Calculated properties

- 3C-SiC (space group F-43m), vanadium (V, which isn't a vacancy) on Si's site, net spin 1 μB at charge 0 and 2 μB at charge -1: HSE06 (remark: such values missed their lab check) FWHM at 0 K of the luminescence from hole capture by a centre of charge -1 0.42 eV
- sinoite (disilicon dinitride oxide), Sb at the Si position (Sb_Si), net spin 1 μB at charge -2 and 0 μB at charge -3, in a metastable form at charge -3: DD-r2SCAN (remark: one charge is never the lowest (negative U); the same atoms are lower as another defect; such values missed their lab check) FWHM at 0 K of the luminescence from hole capture by a centre of charge -3 0.58 eV
- hafnium zirconate (space group No. 7), Sc at the Hf position complexed with an O vacancy (Sc_Hf–V_O), on the O site with 2 Hf + 1 Zr neighbours at a mean 2.11 Å, net spin 1 μB at charge 0 and 0 μB at charge -1, in a metastable form at charge -1: r2SCAN (remark: the host also self-traps holes; such values missed their lab check) FWHM at 0 K of the luminescence from hole capture by a centre of charge -1 0.48 eV
- indium monophosphide, Rh at the In position (Rh_In), net spin 0 μB at charge +2 and 1 μB at charge +1: HSE06 (remark: such values missed their lab check) free-to-bound emission linewidth at 0 K (electron capture in charge state +2) 0.14 eV
- α-quartz silicon(IV) oxide, S at the O position complexed with Sn at the Si position (S_O–Sn_Si), net spin 1 μB at charge +3 and 0 μB at charge +2, in a metastable form at charge +2: HSE06 (remark: it has rearranged away from the named sites; one charge is never the lowest (negative U); an unsure charge correction; such values missed their lab check) free-to-bound emission linewidth at 0 K (electron capture in charge state +3) 0.59 eV
- diamond (carbon), substitutional Li dopant (Li_C), net spin 2 μB at charge +1 and 3 μB at charge 0: HISS (remark: the spin is unsure; such values missed their lab check) free-to-bound emission linewidth at 0 K (electron capture in charge state +1) 0.30 eV, FWHM at 0 K of the luminescence from hole capture by a centre of charge 0 0.32 eV
- monoclinic hafnium(IV) oxide, Sc at the Hf position complexed with an interstitial Cu atom (Sc_Hf–Cu_i), net spin 1 μB at charge +1 and 0 μB at charge 0: r2SCAN (remark: such values missed their lab check) free-to-bound emission linewidth at 0 K (electron capture in charge state +1) 0.43 eV
- bixbyite diindium trioxide (space group No. 206), Rh at the In position (Rh_In), on the In site with 6 O neighbours at a mean 2.18 Å, net spin 2 μB at charge +2 and 1 μB at charge +1: DD-r2SCAN (remark: such values missed their lab check) free-to-bound emission linewidth at 0 K (electron capture in charge state +2) 0.49 eV
- c-boron nitride, N antisite on the B site (N_B), net spin 1 μB at charge -1 and 0 μB at charge -2, in a metastable form at charge -1: HSE06 (remark: such values missed their lab check) FWHM at 0 K of the luminescence from hole capture by a centre of charge -2 0.57 eV
- zinc-blende GaP (space group F-43m), Pd on Ga's site, net spin 2 μB at charge -1 and 1 μB at charge -2: HSE06 (remark: the spin is unsure; such values missed their lab check) free-to-bound emission linewidth at 0 K (electron capture in charge state -1) 0.13 eV, FWHM at 0 K of the luminescence from hole capture by a centre of charge -2 0.14 eV
- gallium mononitride, Mg at the Ga position complexed with a Ga vacancy (Mg_Ga–V_Ga), net spin 3 μB at charge -1 and 2 μB at charge -2: HSE06 (remark: the spin is unsure; the pair isn't bound at some charges; such values missed their lab check) free-to-bound emission linewidth at 0 K (electron capture in charge state -1) 0.36 eV, FWHM at 0 K of the luminescence from hole capture by a centre of charge -2 0.33 eV
- elemental silicon, substitutional Au dopant complexed with a substitutional Ga dopant (Au_Si–Ga_Si), net spin 2 μB at charge 0 and 1 μB at charge -1: HISS (remark: the spin is unsure; such values missed their lab check) free-to-bound emission linewidth at 0 K (electron capture in charge state 0) 0.12 eV, FWHM at 0 K of the luminescence from hole capture by a centre of charge -1 0.12 eV
- monoclinic zirconium(IV) oxide (space group No. 14), Ti at the Zr position (Ti_Zr), net spin 0 μB at charge 0 and 1 μB at charge -1: DD-r2SCAN (remark: the host also self-traps holes; such values missed their lab check) FWHM at 0 K of the luminescence from hole capture by a centre of charge -1 0.57 eV
- InGaZnO4 (space group P2/m), N on O's site next to Zn on Ga's site, with its cations ordered, on the O site with 2 Ga + 2 Zn neighbours at a mean 2.03 Å, net spin 1 μB at charge -1 and 0 μB at charge -2: HSE06 (remark: the pair isn't bound at some charges; such values missed their lab check) FWHM at 0 K of the luminescence from hole capture by a centre of charge -2 0.40 eV
- zinc blende SiGe, P at the Ge position complexed with a Si vacancy (P_Ge–V_Si), an ordered alloy, net spin 1 μB at charge 0 and 2 μB at charge -1: DD-r2SCAN (remark: the spin is unsure; such values missed their lab check) free-to-bound emission linewidth at 0 K (electron capture in charge state 0) 0.09 eV, FWHM at 0 K of the luminescence from hole capture by a centre of charge -1 0.07 eV
- aluminium nitride, Sc at the Al position complexed with an Al vacancy (Sc_Al–V_Al), net spin 1 μB at charge -2 and 0 μB at charge -3, in a metastable form at charge -2: HISS (remark: such values missed their lab check) free-to-bound emission linewidth at 0 K (electron capture in charge state -2) 0.57 eV, FWHM at 0 K of the luminescence from hole capture by a centre of charge -3 0.56 eV
- hexagonal lanthanum sesquioxide (space group No. 164), C at the La position (C_La), net spin 2 μB at charge +3 and 1 μB at charge +2: HISS (remark: the same atoms are lower as another defect; such values missed their lab check) free-to-bound emission linewidth at 0 K (electron capture in charge state +3) 0.49 eV
- zinc-blende ZnSe (space group F-43m), Ge on Zn's site, net spin 1 μB at charge +1 and 0 μB at charge 0: HISS (remark: such values missed their lab check) free-to-bound emission linewidth at 0 K (electron capture in charge state +1) 0.25 eV, FWHM at 0 K of the luminescence from hole capture by a centre of charge 0 0.22 eV
- beta-Ga2O3 (space group C2/m), Bi on Ga's site, on the Ga site with 6 O neighbours at a mean 2.00 Å, net spin 1 μB at charge +1 and 0 μB at charge 0: HISS (remark: such values missed their lab check) free-to-bound emission linewidth at 0 K (electron capture in charge state +1) 0.60 eV
- gallium monoarsenide, Zr at the Ga position (Zr_Ga), net spin 0 μB at charge +1 and 1 μB at charge 0: HISS (remark: such values missed their lab check) free-to-bound emission linewidth at 0 K (electron capture in charge state +1) 0.11 eV, FWHM at 0 K of the luminescence from hole capture by a centre of charge 0 0.11 eV
- diamond-cubic Ge (space group Fd-3m), C on Ge's site next to S on Ge's site, net spin 1 μB at charge +1 and 0 μB at charge 0: r2SCAN (remark: such values missed their lab check) free-to-bound emission linewidth at 0 K (electron capture in charge state +1) 0.10 eV
- aluminium arsenide, Cr at the Al position (Cr_Al), net spin 3 μB at charge 0 and 4 μB at charge -1: r2SCAN (remark: such values missed their lab check) free-to-bound emission linewidth at 0 K (electron capture in charge state 0) 0.14 eV, FWHM at 0 K of the luminescence from hole capture by a centre of charge -1 0.15 eV